Calculated properties

Task: estimate the r²SCAN result for Ti5Cu (P-62m).
Answer: absorption of a small sphere in water (400 to 700 nm) 14 μm²/μm³ and absorption of a small sphere in water (700 to 1350 nm) 3.7 μm²/μm³

Task: estimate the r²SCAN result for cubic LaPt$_{4}$Bi (F-43m, no. 216).
Answer: absorption of a small sphere in water (400 to 700 nm) 11 μm²/μm³ and absorption of a small sphere in water (700 to 1350 nm) 5.5 μm²/μm³

Task: estimate the r²SCAN result for tetragonal NdIrP (I4$_{1}$md, no. 109).
Answer: absorption of a small sphere in water (400 to 700 nm) 18 μm²/μm³ and absorption of a small sphere in water (700 to 1350 nm) 6.0 μm²/μm³

Q: What does r2SCAN+rVV10 give for orthorhombic BaGaBi$_{3}$ (Pmn2$_{1}$, no. 31)?
A: The absorption of a small sphere in water (400 to 700 nm) is 15 μm²/μm³ and the absorption of a small sphere in water (700 to 1350 nm) is 5.7 μm²/μm³.

Task: estimate the r²SCAN result for tetragonal Ru$_{2}$AuZn$_{9}$ (P4/mmm, no. 123).
Answer: absorption of a small sphere in water (400 to 700 nm) 16 μm²/μm³ and absorption of a small sphere in water (700 to 1350 nm) 4.3 μm²/μm³

Task: estimate the r²SCAN result for Cu2MnSb (P4/mmm).
Answer: absorption of a small sphere in water (400 to 700 nm) 16 μm²/μm³ and absorption of a small sphere in water (700 to 1350 nm) 5.5 μm²/μm³

Q: What does r²SCAN give for InGa7Sn2 (Cmmm)?
A: The absorption of a small sphere in water (400 to 700 nm) is 6.9 μm²/μm³ and the absorption of a small sphere in water (700 to 1350 nm) is 1.5 μm²/μm³.

Q: What does r²SCAN give for Ca8MgPt2 (C2/m)?
A: The absorption of a small sphere in water (400 to 700 nm) is 52 μm²/μm³ and the absorption of a small sphere in water (700 to 1350 nm) is 6.1 μm²/μm³.

Task: estimate the r²SCAN result for orthorhombic LaNiIrAl$_{5}$ (Imm2, no. 44).
Answer: absorption of a small sphere in water (400 to 700 nm) 17 μm²/μm³ and absorption of a small sphere in water (700 to 1350 nm) 5.3 μm²/μm³

Q: What does r2SCAN+rVV10 give for tetragonal CaMnC (P4/nmm, no. 129)?
A: The absorption of a small sphere in water (400 to 700 nm) is 27 μm²/μm³ and the absorption of a small sphere in water (700 to 1350 nm) is 8.4 μm²/μm³.

Task: estimate the r²SCAN result for monoclinic Pd$_{3}$Cu$_{7}$ (C2/m, no. 12).
Answer: absorption of a small sphere in water (400 to 700 nm) 20 μm²/μm³ and absorption of a small sphere in water (700 to 1350 nm) 4.7 μm²/μm³

Task: estimate the r²SCAN result for orthorhombic TiCoIrPt (Pmmm, no. 47).
Answer: absorption of a small sphere in water (400 to 700 nm) 6.6 μm²/μm³ and absorption of a small sphere in water (700 to 1350 nm) 3.4 μm²/μm³